Simulation summary

## BN (F-43m), vacancy of N, charge 0, spin 1/2, about D2d symmetry, nucleus: N with 4 B at 1.56 Å, 2.9 Å from the atom with the most spin, mean of 2 alike
r2SCAN on HSE06 geometries results
quadrupole coupling eQVzz/h of ¹⁴N: -0.10 MHz
net spin on the atom (in its Voronoi cell): 0.000 electrons

## amorphous InGaZnO4 of low density (5.24 g/cm³), Zn atom (with a share of the trapped electrons; neighbours O at 1.92, 1.94 and 2.02 Å; nearest metal In at 2.64 Å; 1.94 Å from the defect) at an O vacancy holding one H (charge -1; as H on metal; the missing O was bonded to 1 In, 1 Ga and 1 Zn; nearest metals In at 1.5 Å, Ga at 1.7 Å, Zn at 1.9 Å, Zn at 3.4 Å and Zn at 3.4 Å)
LAK on r2SCAN geometries results
remark: such values missed their lab check; a learned potential made the glass; metals trap two of the electrons, and in HSE06 such forms are almost never as stable as charge +1
quadrupole coupling C_Q of ⁶⁷Zn: 15.5 MHz
field-gradient asymmetry η: 0.70

## clean (110) surface of molybdenum, reaction GaMe3 → C3H8Ga* + H* (by C-H scission; GaMe3 = trimethylgallium), simulation cell cross-section 1.12 nm²
optB88-vdW//r2SCAN+rVV10 results
remark: r2SCAN+rVV10 missed its lab check on barriers; a lower, reacted state exists
activation barrier (from the adsorbed state): 0.51 eV

## an isolated pair of neutral B and K atoms, lowest electronic state found, positive if the K end is positive
scalar-relativistic r2SCAN results
dipole moment (0.7 Å apart): 2.90 D
dipole moment (0.8 Å apart): 3.42 D
dipole moment (0.9 Å apart): 4.13 D
dipole moment (1 Å apart): 4.88 D
dipole moment (1.1 Å apart): 5.58 D
dipole moment (1.2 Å apart): 6.15 D

## decomposition of surface-bound Ta(CH₂) to Ta* and CH₂* on Al-terminated Al₃Ta (110)
RPBE//rev-vdW-DF2 results
remark: the saddle has no imaginary mode on a rigid slab
activation barrier from the adsorbed reactant: 1.50 eV

## α-cristobalite SiO2(101) with 4.9 F per nm², etch step (*O)2SiF2 + CH3F(g) → (*O)SiF3 + *OCH3 (CH3F breaking the Si-O back bond; once the site has reacted with 1 HF), 1.63 nm² cell
transition-state theory on r2SCAN+rVV10 results
remark: this method missed its lab check on barriers
log10 of the rate of crossing the barrier in s⁻¹ (from the gas at 1 Torr, per free site, 25 °C): -37.0
log10 of the rate of crossing the barrier in s⁻¹ (from the gas at 1 Torr, per free site, 250 °C): -20.3
log10 of the rate of crossing the barrier in s⁻¹ (from the gas at 1 Torr, per free site, 600 °C): -11.2
log10 of the rate constant of crossing the barrier in s⁻¹ (from the adsorbed state, 25 °C): -31.9
log10 of the rate constant of crossing the barrier in s⁻¹ (from the adsorbed state, 250 °C): -13.5
log10 of the rate constant of crossing the barrier in s⁻¹ (from the adsorbed state, 600 °C): -3.7

## an adlayer of Al(CH3) on Cu(111), 0.9 nm² cell
optB88-vdW//rev-vdW-DF2 results
remark: not checked against measurements
mean formation energy per adsorbate (1.1 per nm², against Al(s), CH4(g) and H2(g)): -0.22 eV
mean formation energy per adsorbate (4.4 per nm², against Al(s), CH4(g) and H2(g)): -0.27 eV
mean formation energy per adsorbate (6.7 per nm², against Al(s), CH4(g) and H2(g)): -0.30 eV
mean formation energy per adsorbate (7.8 per nm², against Al(s), CH4(g) and H2(g)): -0.25 eV
mean formation energy per adsorbate (8.9 per nm², against Al(s), CH4(g) and H2(g)): -0.09 eV
mean formation energy per adsorbate (10.0 per nm², against Al(s), CH4(g) and H2(g)): 0.00 eV

## a free-standing (001) film of 10 cation layers cut from rutile (P42/mnm) TiO2, at +2% biaxial strain, bare
one-shot HSE06 on r2SCAN+rVV10 orbitals and geometries results
remark: not checked against measurements; one-shot gaps come out too wide in this compound; the k-mesh can miss a band edge
electron affinity (face with the higher vacuum level): 2.81 eV
electron affinity (face with the lower vacuum level): 2.77 eV
calculated band gap (counting any surface states): 4.13 eV

## clean TiN(100) surface, reaction Ru(EtCp)2 → C14H17Ru* + H* (by C-H scission, on the surface's metal atoms; Ru(EtCp)2 = bis(ethylcyclopentadienyl)ruthenium) at a full inhibitor layer of acetylacetone (enol) (bound by Hacac → C5H7O2* + ½ H2; 3.4 per nm²), less one molecule per cell,, in-plane cell area 1.78 nm², pressure of the gas 10 Pa
transition-state theory on rev-vdW-DF2//r2SCAN+rVV10 results
remark: not checked against measurements; a product has no bond to the surface, and might desorb; its electronic state is in doubt; with estimated vibrations
log10 of the reverse rate constant in s⁻¹ (250 °C): 9.1

## wurtzite beryllium monoxide, In_Be defect, q = +1, defect density 1×10²⁰ cm⁻³, without phonon-carrier scattering
HSE06 (partly with r2SCAN force constants) + T-matrix and Boltzmann transport results
remark: the same calculation in r2SCAN missed its lab check on dopants that give free carriers; the defect's scattering is probably a little low; from a small supercell, whose images affect the defect strongly
mean phonon-defect scattering rate from the force-constant change alone (3 THz): 1.4 ns⁻¹
mean phonon-defect scattering rate from the force-constant change alone (4 THz): 5.5 ns⁻¹
mean phonon-defect scattering rate from the force-constant change alone (6 THz): 65 ns⁻¹
mean phonon-defect scattering rate from the force-constant change alone (8 THz): 220 ns⁻¹
mean phonon-defect scattering rate from the force-constant change alone (12 THz): 95 ns⁻¹
mean phonon-defect scattering rate from the force-constant change alone (16 THz): 78 ns⁻¹

## electron-impact cracking of BH(NH₂)₂ gas to B(NH₂)₂⁺ + H + 2e⁻
r2SCAN-D4//ωB97X-D3(BJ) results
remark: not checked against measurements
thermochemical threshold energy at 0 K: 10.28 eV

## a-HfO₂ (6.7 OH/nm²), surface Hf atom (bonded to 7 O; 2.6 Å below the adsorbate-free surface's top heavy atom) beside intact adsorbed HfCp(NMe2)3, adsorbed at an areal density of 0.84/nm²
r2SCAN on r2SCAN+rVV10 geometries results
remark: one small patch, and a learned potential made the glass; at best metastable, as a reacted form is lower; a bond of the surface opens
Bader charge of Hf (ground state): 2.65 e
Bader charge of Hf (with the core hole, counting its charge): 2.80 e

## In₂O₃ with an amorphous structure, In atom (bonded to 6 O; 3.86 Å from the defect) at interstitial H (charge -1; as a hydroxyl; nearest metals In at 2.6 Å, In at 2.7 Å, In at 2.8 Å, In at 2.9 Å and In at 2.9 Å)
LAK on r2SCAN geometries results
remark: such values missed their lab check, which had only other elements; a learned potential made the glass; it may ionize in a larger cell; metals trap two of the electrons, and in HSE06 such forms are almost never as stable as charge +1; includes a lasting rearrangement of the glass
quadrupole coupling C_Q of ¹¹⁵In: 124 MHz

## gaseous IrCl2Br, name: bromodichloroiridium
ωB97X-D3(BJ) results
harmonic wavenumber (mode 1 of 6 in ascending order): 84 cm-1
harmonic wavenumber (mode 2 of 6 in ascending order): 100 cm-1
harmonic wavenumber (mode 3 of 6 in ascending order): 114 cm-1
harmonic wavenumber (mode 4 of 6 in ascending order): 294 cm-1
harmonic wavenumber (mode 5 of 6 in ascending order): 412 cm-1
harmonic wavenumber (mode 6 of 6 in ascending order): 424 cm-1

## unsupported 5-cation-layer ZrO₂ (111) slab cleaved from the monoclinic P21/c phase, 1 O removed per 49 Å² of each surface, with 2 F added in place of each
r2SCAN+rVV10 results
remark: not checked against measurements; the k-mesh can miss a band edge
ionisation energy (mean of both faces): 7.84 eV
electron affinity (mean of both faces): 3.63 eV
calculated band gap (counting any surface states): 4.21 eV

## an intermediate of the gas-phase ligand exchange Nb(N(CH3)2)5 + AlH3 → NbH(N(CH3)2)4 + AlH2(N(CH3)2), singlet, with both the old and the new bonds
ωB97X-D3(BJ) results
entropy at 298 K and 1 bar relative to the separated reactants: -168.4 J/(mol K)
Nb-Al distance (additional bond between the two reactants): 2.92 Å
Nb-Al Mayer bond order (additional bond between the two reactants): 0.21
total Hirshfeld charge on the first reactant's atoms: 0.20 e

## Ca and Ti co-doped wurtzite AlN (16.7% and 16.7% of cation sites, respectively), (0001) film, -2% epitaxial strain, one Al₃₂Ca₈Ti₈N₄₈ SQS supercell
DFT (LDA) results
remark: the same calculation in r2SCAN+rVV10 missed its lab check
electromechanical coupling kt²: 5.4 %

## 4H-carborundum, Ti_Si–v_Si pair, 4H polytype, charge -3, spin 1/2, on the hexagonal site of Si and the quasi-cubic site of Si, about C1 symmetry, nucleus: Si with 4 C at 1.83 to 1.90 Å, 1.83 Å from the atom with the most spin
DD-PBE0 on HSE06 geometries results
remark: the isotropic part lacks core polarization
isotropic ²⁹Si hyperfine coupling a: 27.4 MHz
axial ²⁹Si hyperfine coupling b (A∥ = a + 2b): 0.58 MHz

## Si₄₆N₃₂C₂₆H₂₈ model of a-SiCN:H at 21 at% H, reaction Si-C + HF → Si-F + H-C of one molecule with one Si-C bond, scission of a representative 1.91 Å bond, with 2 N and 2 C around the attacked silicon and 1 H and 3 Si around the leaving carbon, whose other bonds lie 97°, 112° and 127° from it
rev-vdW-DF2 on r2SCAN+rVV10 geometries results
remark: not checked against measurements; the glass is a bond-switching model; this glass's gap and easiest reactions may be those of defects
energy of the molecule beside the bond before it reacts (relative to the free gas and the empty glass): -0.55 eV

## the gas-phase dissociative ionization e⁻ + NbO(OH) → NbO + OH⁺ + 2 e⁻
ωB97M-V//ωB97X-D3(BJ) results
remark: not checked against measurements
thermochemical threshold energy at 0 K: 17.68 eV

## (111) surface of cubic bixbyite Y₂O₃, initially clean, following adsorption of 3.1 HCl nm⁻², removal of one surface atom as H2O(g), 1.94 nm^2 surface supercell
HSE06//r2SCAN+rVV10 results
remark: not checked against measurements; a rebuilt layer, which a real surface needn't reach; an upper bound
removal energy (at the easiest site found, with any ligands taken from the surface): 1.67 eV

## adsorbed CH3C5H4 layer on ruthenium (0001), cell cross-section 1.02 nm^2
rev-vdW-DF2 results
work function (3.9 per nm²): 3.45 eV
mean Bader charge per adsorbate (3.9 per nm²): -0.48 e

## Mo(NH₂)F* → Mo(HF)(NH)* on the Mo/N-terminated β-Mo₂N(001) surface
RPBE//rev-vdW-DF2 results
activation barrier from the adsorbed reactant: 2.25 eV

## non-crystalline In–Ga–Zn oxide with [In]:[Ga]:[Zn] = 1:2:1, Zn atom (bonded to 4 O; 3.62 Å from the defect) at an O vacancy holding two H (charge +2; as one H on metal and a hydroxyl; the missing O was bonded to 1 In, 2 Ga and 1 Zn; nearest metals Ga at 1.7 Å, Ga at 2.2 Å, In at 2.4 Å, Zn at 2.5 Å and Zn at 3.6 Å)
HSE06 on r2SCAN geometries results
remark: such values missed their lab check; a learned potential made the glass
quadrupole coupling C_Q of ⁶⁷Zn: -22.2 MHz